Calculated properties

Crystal  Space group  Theory  Result
MgPdAgIn  F-43m, cubic  r²SCAN  lightness (L*) 72; CIE 1976 a* coordinate 45; b* 2; CIELAB chroma C* 45
K$_{3}$Li$_{3}$As$_{2}$  R-3m, rhombohedral  HSE06  calculated minimum direct energy gap 1.79 eV; bandgap calculated with spin–orbit coupling (SOC) 1.58 eV